DFT-r2SCAN gives a Zn atom (bonded to 4 O at 1.93 to 1.99 Å) (the higher in coupling of 2 such) in amorphous Ga-Zn oxide (Ga:Zn = 1:2) (defect-free, quenched sample 6) (remark: such values missed their lab check; a learned potential made the glass) a ⁶⁷Zn quadrupolar coupling constant C_Q of 11.0 MHz and an EFG asymmetry parameter η of 0.62.
DFT-r2SCAN predicts that a Zn atom (bonded to 4 O; 3.96 Å from the defect) at an O vacancy (charge 0; the missing O was bonded to 3 In and 1 Zn; nearest metals In at 1.8 Å, In at 2.0 Å, Zn at 2.5 Å, In at 2.7 Å and In at 3.5 Å) in a-In-Zn-O (cation ratio In:Zn = 1:3) (remark: such values missed their lab check; a learned potential made the glass; it may ionize in a larger cell; the sign means little, as η is near 1) has a ⁶⁷Zn quadrupolar coupling constant C_Q of 22.9 MHz and an EFG asymmetry parameter η of 0.91.
DFT-r2SCAN gives a Zn atom (bonded to 5 O and 1 H; to 5 O without the defect; 2.07 Å from the defect) at an O vacancy holding two H (charge +2; as one H on metal and a hydroxyl; the missing O was bonded to 2 Ga and 2 Zn; nearest metals Zn at 1.5 Å, Ga at 1.9 Å, Zn at 2.2 Å, Ga at 2.3 Å and Ga at 3.3 Å) in amorphous phase of In-Ga-Zn-O with 1:3:2 cation stoichiometry (remark: such values missed their lab check; a learned potential made the glass) a ⁶⁷Zn quadrupolar coupling constant C_Q of 18.9 MHz and an EFG asymmetry parameter η of 0.14.
DFT-r2SCAN predicts that a Zn atom (neighbours O at 2.03, 2.10, 2.11 and 2.13 Å; H at 1.61 Å; nearest metal Zn at 3.09 Å; 1.61 Å from the defect) at an O vacancy holding one H (charge -1; as H on metal; the missing O was bonded to 2 Ga and 1 Zn; nearest metals Ga at 1.4 Å, Ga at 2.1 Å, Zn at 2.6 Å, Ga at 2.9 Å and Ga at 3.1 Å) in amorphous phase of In-Ga-Zn-O with 1:2:1 cation stoichiometry (remark: such values missed their lab check; a learned potential made the glass; it may ionize in a larger cell; metals trap two of the electrons, and in HSE06 such forms are almost never as stable as charge +1) has a ⁶⁷Zn quadrupolar coupling constant C_Q of -25.5 MHz and an EFG asymmetry parameter η of 0.71.
DFT-r2SCAN predicts that a Zn atom (bonded to 4 O at 1.89 to 2.14 Å) in amorphous In-Ga-Zn oxide (In:Ga:Zn = 5:1:6) (defect-free, quenched sample 6) (remark: such values missed their lab check; a learned potential made the glass) has a ⁶⁷Zn quadrupolar coupling constant C_Q of -27.0 MHz and an EFG asymmetry parameter η of 0.68.
DFT-r2SCAN gives a Zn atom (bonded to 4 O; 2.50 Å from the defect) at interstitial H (charge -1; as a hydroxyl; nearest metals Zn at 2.5 Å, Zn at 2.5 Å, Zn at 2.5 Å, Zn at 2.8 Å and Ga at 3.2 Å) in amorphous phase of In-Ga-Zn-O with 1:1:4 cation stoichiometry (remark: such values missed their lab check; a learned potential made the glass; it may ionize in a larger cell; metals trap two of the electrons, and in HSE06 such forms are almost never as stable as charge +1; the sign means little, as η is near 1) a ⁶⁷Zn quadrupolar coupling constant C_Q of -15.2 MHz and an EFG asymmetry parameter η of 0.97.
DFT-r2SCAN predicts that a Zn atom (bonded to 4 O at 1.90 to 2.21 Å) in a-Ga-Zn-O (cation ratio Ga:Zn = 1:1) (defect-free, quenched sample 5) (remark: such values missed their lab check; a learned potential made the glass) has a ⁶⁷Zn quadrupolar coupling constant C_Q of -22.7 MHz and an EFG asymmetry parameter η of 0.88.
LAK on r²SCAN geometries predicts that a Zn atom (bonded to 5 O; 3.62 Å from the defect) at an O vacancy holding one H (charge -1; as H on metal; the missing O was bonded to 2 Ga and 1 Zn; nearest metals Ga at 1.4 Å, Zn at 1.8 Å, Ga at 2.2 Å, Ga at 3.1 Å and Ga at 3.2 Å) in a-Ga-Zn-O (cation ratio Ga:Zn = 2:1) (remark: such values missed their lab check; a learned potential made the glass; metals trap two of the electrons; the sign means little, as η is near 1) has a ⁶⁷Zn quadrupolar coupling constant C_Q of -18.0 MHz.
HSE06 on r²SCAN geometries gives a Zn atom (bonded to 4 O; 3.08 Å from the defect) at interstitial H (charge -1; as H on metal; nearest metals Zn at 1.7 Å, Zn at 1.7 Å, Zn at 1.9 Å, Zn at 3.1 Å and Zn at 3.2 Å) in a-In-Zn-O (cation ratio In:Zn = 1:5) (remark: such values missed their lab check; a learned potential made the glass; usually not the lowest form at this charge; the sign means little, as η is near 1) a ⁶⁷Zn quadrupolar coupling constant C_Q of 13.9 MHz.
DFT-r2SCAN predicts that a Zn atom (bonded to 4 O; 2.70 Å from the defect) at interstitial H (charge -1; as H on metal; nearest metals Zn at 1.5 Å, Zn at 2.0 Å, Zn at 2.7 Å, Zn at 2.8 Å and Zn at 3.0 Å) in a-Ga-Zn-O (cation ratio Ga:Zn = 1:5) (remark: such values missed their lab check; a learned potential made the glass; usually not the lowest form at this charge) has a ⁶⁷Zn quadrupolar coupling constant C_Q of 16.3 MHz and an EFG asymmetry parameter η of 0.34.
HSE06 on r²SCAN geometries predicts that a Zn atom (bonded to 4 O; 3.25 Å from the defect) at an O vacancy holding one H (charge -1; as H on metal; the missing O was bonded to 3 In and 1 Ga; nearest metals In at 2.0 Å, Ga at 2.1 Å, In at 2.2 Å, In at 2.2 Å and Zn at 3.3 Å) in amorphous phase of In-Ga-Zn-O with 3:1:2 cation stoichiometry (remark: such values missed their lab check; a learned potential made the glass; it may ionize in a larger cell; metals trap two of the electrons, and in HSE06 such forms are almost never as stable as charge +1) has a ⁶⁷Zn quadrupolar coupling constant C_Q of 10.1 MHz.
HSE06 on r²SCAN geometries gives a Zn atom (bonded to 4 O at 1.95 to 2.05 Å) in a-In-Zn-O (cation ratio In:Zn = 5:1) (defect-free, quenched sample 7) (remark: such values missed their lab check; a learned potential made the glass) a ⁶⁷Zn quadrupolar coupling constant C_Q of 21.3 MHz.